Calculated properties

We ran r2SCAN on HSE06 geometries on Ge on P's site in zinc-blende InP (space group F-43m) (charge 0, spin 1/2, about C1 symmetry, nucleus: In with 3 P at 2.56 to 2.57 Å and 1 Ge at 2.57 Å, 2.57 Å from the atom with the most spin) (remark: sensitive to the k-mesh; the isotropic part lacks core polarization; in a test radical the isotropic part was over 25% off the all-electron value) and found that its Fermi contact hyperfine parameter a of ¹¹⁵In is -67.4 MHz and its anisotropic ¹¹⁵In hyperfine interaction constant b (A∥ = a + 2b) is -1.73 MHz.
We ran r2SCAN on HSE06 geometries on N on O's site next to a vacancy of In in bixbyite In2O3 (space group Ia-3) (charge 0, spin 1, on the In site with 6 O at a mean 2.19 Å, about C1 symmetry, nucleus: In with 5 O at 2.12 to 2.16 Å, 3.42 Å from the atom with the most spin) (remark: the isotropic part lacks core polarization) and found that its Fermi contact hyperfine parameter a of ¹¹⁵In is 34.4 MHz and its anisotropic ¹¹⁵In hyperfine interaction constant b (A∥ = a + 2b) is 3.37 MHz.